Simulation summary

According to r2SCAN, zinc blende ZnO with uncompensated vacancies on 2.08% of the O sites (stress-free, Zn48O47 cell) (remark: not checked against measurements) has an energy above the wurtzite phase of 16.2 meV per formula unit.

According to CCSD(T)//PBE0-D3(BJ), the gas-phase reaction InMe2(OMe) → InMe2 + OMe (remark: not checked against measurements) has an enthalpy of bond dissociation at 298 K of 337.0 kJ/mol.

At the HSE06//r²SCAN+rVV10 level, AlN(10-10), with one NH2 on each top Al and one H on each top N, after replacing 2.2 NH2 per nm² by F (cell area 0.93 nm²) shows an E_VBM − E_vac for the upper half of the slab of -6.51 eV and a CBM of the slab's upper half vs. vacuum of -1.21 eV.

At the RPBE level, the Al vacancy on Al/Pt-terminated fluorite PtAl2(110) (ideal cut) (remark: not checked against measurements; this ideal face wouldn't be stable in equilibrium) shows an effective formation energy at 300 °C relative to the stoichiometric bulk crystal of 0.83 eV.